compound; space group; system; functional; remark; result
Sr2PbH8; C2/m; -; OFR2; -; effective mass of electrons 0.68 m0
monoclinic Mg-Zn-Al compound Mg2ZnAl2; P2/m; -; PET-MAD-S 1.6 (machine-learned potential); doubtful; formation energy from the elements 0.02 eV atom⁻¹
tetragonal Ti-Zn-Ga compound Ti2ZnGa; P4/mmm; -; AM05; -; mean atomic volume 15.0 Å³/atom
Li4HF3; Pm-3m; -; RPA@r2SCAN; -; formation energy from the elements -2.48 eV atom⁻¹
orthorhombic B4BiAsSb2; Amm2; biaxial ε∥ = +1.6%, (001) plane; B3PW91; -; calculated band-gap energy 1.41 eV
B2 NiMn; Pm-3m; uniaxial strain ε = +2% along [001]; GGA-PBEsol; -; magnetic moment per atom 2.15 μB/atom
orthorhombic Co-Fe compound Co5Fe; Cmmm; -; r2SCAN+rVV10; -; "density of states within about 0.2 eV of the Fermi energy 0.615 states/eV per atom; DOS spin polarization near EF -56.03 %; maximum local spin moment 2.943 Bohr magnetons"
trigonal Ti2Pt3S3Se7; P3m1; under 3 GPa; rev-vdW-DF2; -; mean atomic volume 19.4 Å³/atom